DFT results

1. GeCrTe3 (R-3), sheet, 1 layer: PET-OMat-S (machine-learned potential) (remark: doubtful: it includes the strain energy of another functional's geometry) E_form -0.17 eV per atom